compound; symmetry; system; functional; average volume per atom [Å³ per atom]
CoPtPdNi; Pm; (001) plane strained biaxially by -1%; EAM (force field); 12.8